Task: estimate the HSE06 result for LiKO (space group Cmce).
Answer: calculated energy band gap 4.1 eV

Task: estimate the HSE06 result for LuLiTe$_{2}$ (space group I4$_{1}$/amd).
Answer: calculated minimum vertical gap between the valence and conduction bands 1.61 eV

Q: What does r2SCAN give for Zr9Ni11 (space group I4/m)?
A: The density ρ is 7.68 g/cm3, the energy relative to the most stable decomposition products is 89 meV/atom, the cohesive energy is 5.48 eV/atom and the density of states at the Fermi level is 0.58 per eV per atom.

Task: estimate the the study of doping limits (r2SCAN, against HSE06's band edges) result for CeTe$_{2}$O$_{6}$ (space group P2$_{1}$/c).
Answer: VBM-referenced Fermi energy at the hole-doping limit 1.44 eV and CBM energy minus n-type Fermi-level pinning energy -0.34 eV

Q: What does RPBE give for the OsScSi(101) surface (space group Pnma)?
A: The adsorption energy of intact N$_{2}$ (RPBE) is -0.99 eV.

Task: estimate the r2SCAN+rVV10 result for K2Ag2Ca3Br10 (space group C2/m).
Answer: calculated energy band gap 3.5 eV

Q: What does HSE06 give for BeCuBr$_{3}$ (space group C2/m)?
A: The calculated minimum vertical gap between the valence and conduction bands is 4.24 eV.

Task: estimate the r2SCAN result for Rb$_{2}$Si$_{3}$B$_{2}$O$_{10}$ (space group Cc).
Answer: density ρ 3.25 g/cm3, energy relative to the most stable decomposition products 20 meV/atom and cohesive energy 6.10 eV/atom